With TASK, we obtain for Rb2Sn2O3 in I213 a calculated difference between the minimum direct gap and the fundamental gap with the TASK functional of 0.02 eV.
With strained cells' levels (r2SCAN, without spin-orbit coupling), we obtain for AgZn2AlTe4 in I-42m a hole deformation potential of 1.9 eV.
Calculations on Ca$_{6}$N$_{2}$Te$_{3}$ in R$\bar{3}$c, no. 167 with DD-r2SCANH with spin-orbit coupling yield a calculated band-gap energy of 3.33 eV.
With r2SCAN+rVV10, we obtain for Be5GeAs2Se4 in P-4m2 a calculated density of 4.50 g cm⁻³, an energy relative to competing phases of 15 meV atom⁻¹ and a cohesive energy of 4.06 eV atom⁻¹.
Calculations on barium pyrocarbonate in Cm, no. 8 with HSE yield a static dielectric constant of 9.7.
With r²SCAN, we obtain for In$_{2}$AlO$_{2}$ in P$\bar{3}$m1, no. 164 a calculated band-gap energy of 0.00 eV.
Calculations on Ta$_{3}$MnFe$_{8}$Al$_{4}$ in Pm$\bar{3}$m, no. 221 with r²SCAN yield an incompressibility of 228 GPa.
Calculations on Li$_{2}$MgB$_{3}$ in P6$_{3}$/mmc, no. 194 with r²SCAN yield a width of the spectral range with hyperbolic behavior of 3.06 eV, a C* of 4, a CIE 1976 lightness (L*) of 68, a colour coordinate a* of 1, a b* of -4 and a lowest of the three principal plasma energies of 3.04 eV.
With r²SCAN, we obtain for the (10$\bar{1}$0) TbReCo surface in P3m1, no. 156 a specific surface energy of 1.76 J m⁻².
With r²SCAN, we obtain for Ta$_{3}$Zn$_{2}$GaC in Fd$\bar{3}$m, no. 227 a cell volume per atom of 14.2 Å³/atom.
Calculations on OsV$_{2}$S$_{6}$ in P6$_{3}$/mcm, no. 193 (temperature: 300) with r2SCAN+rVV10 yield a largest eigenvalue of κ$_{lat}$ (r2SCAN, phonon BTE, T = 300 K) of 50.84 W/m-K, a κ$_{L}$ (avg., isotopically pure, 300 K, r2SCAN-BTE) of 35.31 W/m-K, a 4ph scattering rate Γ$_{4ph}$ normalised by the total rate for heat-carrying modes at room temperature (BTE with r2SCAN force constants) of 2.0 %, a phonon mean free path at 50% cumulative lattice thermal conductivity at room temperature (BTE, r2SCAN) of 176.4 nm, a r2SCAN phonon thermal conductivity in the a direction at room temperature from Boltzmann transport theory of 50.84 W/m-K and a lattice thermal conductivity along the b axis at room temperature (BTE, r2SCAN) of 50.84 W/m-K.
With r²SCAN, we obtain for Sc$_{2}$MgB$_{6}$ in P6/mmm, no. 191 an incompressibility of 182 GPa.
With Meep, on r2SCAN with the gap of HSE06, we obtain for KBaInMoO$_{6}$ in F$\bar{4}$3m, no. 216 a polarization extinction ratio (PER) of the wire grid at 248 nm of 38.4 dB and a wire grid polarizer transmission (248 nm) of 43 %.
Calculations on Ta$_{2}$Nb$_{8}$O$_{7}$ in P4/mmm, no. 123 with r²SCAN yield a cell volume per atom of 13.3 Å³/atom.
Calculations on PdTe$_{3}$ in Im$\bar{3}$m, no. 229 with r2SCAN+rVV10 yield a cell volume per atom of 25.9 Å³/atom.
With r²SCAN, we obtain for the (110) TiTa$_{2}$O$_{6}$ surface in P4$_{2}$/mnm, no. 136 a specific surface energy of 0.84 J m⁻².